DFT results

Crystal	Space group	Case	Theory	Remark	Result
Ti7NiN8(103)	P21/m, no. 11	-	r2SCAN	-	vacuum work function 3.4 eV
Mo4Cr2O9	Pbcn, no. 60	-	r²SCAN+U	-	formation energy -2.0 eV per atom
Pd12Co2Cu2S7	P-43m, no. 215	-	r2SCAN	-	crystallographic density Dx 8.30 g/cm3; decomposition energy ΔEd (compound minus competing phases) 36 meV per atom; cohesive energy 4.08 eV per atom; total density of states (TDOS) at EF 0.31 per eV per atom
VB2O4	P21/c, no. 14	-	r²SCAN+U	-	calculated band gap 3.0 eV
TcCCl7	P-1, no. 2	-	r²SCAN+rVV10	-	cell volume per atom 24 Å3/atom
Ag3Y	I4/mmm, no. 139	no spin	r2SCAN	-	cell volume per atom 20 Å3/atom
GeN	P3m1, no. 156	-	r2SCAN	-	formation energy 0.0 eV per atom
TaC2O6	P-1, no. 2	-	r²SCAN+rVV10	-	magnetic moment 0.0 Bohr magnetons per atom
Sc6V6C2NH	Ima2, no. 46	-	r2SCAN	the magnetic order is undecided	maximum local moment m_max 1.60 Bohr magnetons; magnetization 0.03 T; spin polarization ratio at the Fermi energy (absolute value) 38 %
GeSiON2	Cm	-	r2SCAN	-	crystallographic density Dx 3.78 g/cm3; decomposition energy ΔEd (compound minus competing phases) 51 meV per atom; cohesive energy 5.43 eV per atom
Sn3Sc2Ba	Pmma, no. 51	-	r2SCAN	-	crystallographic density Dx 5.36 g/cm3; decomposition energy ΔEd (compound minus competing phases) 287 meV per atom; cohesive energy 3.77 eV per atom; total density of states (TDOS) at EF 0.72 per eV per atom
BaK2Te2	P-3m1, no. 164	-	r²SCAN+rVV10	-	bulk modulus K 21 GPa